1. monoclinic Li2AlRhS4 (space group P21/m): hybrid DFT (HSE06) calculated minimum direct energy gap 1.34 eV